Simulation summary

Task: estimate the the study of a defect (r2SCAN+rVV10, against HSE06's band edges) result for interstitial H in calcium bismuth selenide (Ca4Bi2Se) (I-42d).
Answer: energy of formation of the defect with the Fermi energy at the gap centre, in the growth limit that favours it 0.54 eV

Q: What does the study of a defect (r2SCAN+rVV10, against HSE06's band edges) give for interstitial H in rubidium copper rhodium chloride (Rb2CuRhCl6) (P-3m1)?
A: The energy of formation of the defect with the Fermi energy at the gap centre, in the growth limit that favours it is 1.56 eV and the formation energy of H_i⁺ at the VBM is 0.99 eV.

Q: What does the study of a defect (r2SCAN, against HSE06's band edges) give for interstitial H in Ag3PSe4 (Pmn2_1)?
A: The energy of formation of the defect with the Fermi energy at the gap centre, in the growth limit that favours it is 1.56 eV.

Task: estimate the the study of a defect (r2SCAN+rVV10, against HSE06's band edges) result for interstitial H in LiYTe2 (P-3m1).
Answer: energy of formation of the defect with the Fermi energy at the gap centre, in the growth limit that favours it 1.58 eV

Q: What does the study of a defect (r2SCAN, against HSE06's band edges) give for interstitial H in sodium scandium selenide (NaScSe2) (R-3m)?
A: The energy of formation of the defect with the Fermi energy at the gap centre, in the growth limit that favours it is 2.00 eV and the formation energy of H_i⁺ at the VBM is 0.89 eV.

Q: What does the study of a defect (r2SCAN+rVV10, against HSE06's band edges) give for an As dopant on a Se site in lithium aluminum selenide (Li3AlSe3) (P222_1)?
A: The energy of formation of the defect with the Fermi energy at the gap centre, in the growth limit that favours it is 1.19 eV.

Task: estimate the the study of a defect (r2SCAN+rVV10, against HSE06's band edges) result for interstitial H in cesium thulium sulfide (CsTmS2) (P6_3/mmc).
Answer: energy of formation of the defect with the Fermi energy at the gap centre, in the growth limit that favours it 1.56 eV

Q: What does the study of a defect (r2SCAN+rVV10, against HSE06's band edges) give for interstitial H in lead indium iodide (Pb2InI5) (I4/mcm)?
A: The energy of formation of the defect with the Fermi energy at the gap centre, in the growth limit that favours it is 1.54 eV and the ΔE_form(H_i, q = +1, E_F = E_VBM) for a H2 gas reservoir is 0.33 eV.

Q: What does the study of a defect (r2SCAN+rVV10, against HSE06's band edges) give for interstitial H in In2HfI6 (P21/c)?
A: The energy of formation of the defect with the Fermi energy at the gap centre, in the growth limit that favours it is 1.65 eV.

Q: What does the study of a defect (r2SCAN, against HSE06's band edges) give for interstitial H in strontium disulfide (SrS2) (C2/c)?
A: The energy of formation of the defect with the Fermi energy at the gap centre, in the growth limit that favours it is 1.76 eV.

Q: What does the study of a defect (r2SCAN+rVV10, against HSE06's band edges) give for interstitial H in NaLaPo2 (Fd-3m)?
A: The energy of formation of the defect with the Fermi energy at the gap centre, in the growth limit that favours it is 1.36 eV.

Task: estimate the the study of a defect (r2SCAN, against HSE06's band edges) result for a K dopant on a Ba site in RbBa3(N3)Te3 (P2/m).
Answer: energy of formation of the defect with the Fermi energy at the gap centre, in the growth limit that favours it 0.84 eV

Task: estimate the the study of a defect (r2SCAN+rVV10, against HSE06's band edges, with one trapped carrier's self-interaction removed) result for a Te dopant on an I site in NaSr6N3I4 (R-3m).
Answer: energy of formation of the defect with the Fermi energy at the gap centre, in the growth limit that favours it 0.98 eV, acceptor-related emission peak energy 2.03 eV and classical capture barrier 3.02 eV

Task: estimate the the study of a defect (r2SCAN+rVV10, against HSE06's band edges) result for interstitial H in lead thorium iodide (PbThI6) (P-31c).
Answer: energy of formation of the defect with the Fermi energy at the gap centre, in the growth limit that favours it 1.82 eV

Task: estimate the the study of a defect (r2SCAN+rVV10, against HSE06's band edges) result for interstitial H in LuAgTe2 (P-421m).
Answer: energy of formation of the defect with the Fermi energy at the gap centre, in the growth limit that favours it 1.97 eV and ΔE_form(H_i, q = +1, E_F = E_VBM) for a H2 gas reservoir 1.46 eV

Q: What does the study of a defect (r2SCAN+rVV10, against HSE06's band edges) give for interstitial H in tantalum niobium chloride (Ta2NbCl7) (I4/mmm)?
A: The energy of formation of the defect with the Fermi energy at the gap centre, in the growth limit that favours it is 0.58 eV.

Task: estimate the the study of a defect (r2SCAN, against HSE06's band edges) result for interstitial H in strontium magnesium antimonide (SrMg2Sb2) (P-3m1).
Answer: energy of formation of the defect with the Fermi energy at the gap centre, in the growth limit that favours it 1.99 eV

Q: What does the study of a defect (r2SCAN+rVV10, against HSE06's band edges) give for interstitial H in sodium zirconium sulfide (Na2ZrS3) (C2/m)?
A: The energy of formation of the defect with the Fermi energy at the gap centre, in the growth limit that favours it is 1.14 eV.

Task: estimate the the study of a defect (r2SCAN+rVV10, against HSE06's band edges) result for a Na vacancy in sodium yttrium telluride (NaYTe2) (R-3m).
Answer: energy of formation of the defect with the Fermi energy at the gap centre, in the growth limit that favours it 0.13 eV

Task: estimate the the study of a defect (r2SCAN+rVV10, against HSE06's band edges) result for interstitial H in BiSb3Se6 (Pmc21).
Answer: energy of formation of the defect with the Fermi energy at the gap centre, in the growth limit that favours it 0.98 eV

Task: estimate the the study of a defect (r2SCAN+rVV10, against HSE06's band edges) result for interstitial H in ordered In0.5Al0.5S (P2_1/c).
Answer: energy of formation of the defect with the Fermi energy at the gap centre, in the growth limit that favours it 1.43 eV

Q: What does the study of a defect (r2SCAN+rVV10, against HSE06's band edges, with one trapped carrier's self-interaction removed) give for interstitial H in TaV2SbO10 (P2_1/c)?
A: The energy of formation of the defect with the Fermi energy at the gap centre, in the growth limit that favours it is -0.63 eV.

Task: estimate the the study of a defect (r2SCAN+rVV10, against HSE06's band edges, with one trapped carrier's self-interaction removed) result for S on Cl's site in Cs3Bi2Cl9 (R3m).
Answer: energy of formation of the defect with the Fermi energy at the gap centre, in the growth limit that favours it 0.66 eV

Task: estimate the the study of a defect (r2SCAN+rVV10, against HSE06's band edges, with one trapped carrier's self-interaction removed) result for a Pb dopant on a Bi site in bismuth trichloride (BiCl3) (Fddd).
Answer: energy of formation of the defect with the Fermi energy at the gap centre, in the growth limit that favours it 0.55 eV